{"compound": "amorphous SiOCN (hydrogen content 11 at.%, cell composition Si40O40N18C10H14)", "system": "reaction Si-N + HF → Si-F + H-N of one molecule with one Si-N bond, at one 1.73 Å bond picked for a low transition state, with the attacked Si bonded to 2 O, 1 N and 1 C, and the leaving N to 3 Si at angles of 107° and 135° to the bond, at the transition state", "method": "r2SCAN+rVV10", "remark": "the glass is a bond-switching model; the highest of 2 saddles; the attacked bond doesn't fully break", "distance from the attacked Si to the leaving N [Å]": 1.87, "distance from the attacked Si to the molecule's F [Å]": 1.98, "distance from the molecule's F to the transferred H [Å]": 1.82, "distance from the leaving N to the transferred H [Å]": 1.03}